1. SrSnSeS (P4mm): r2SCAN+rVV10 E_form -1.46 eV/atom
2. cubic Ti3Os (Pm-3n): r2SCAN meta-GGA E_form -0.32 eV/atom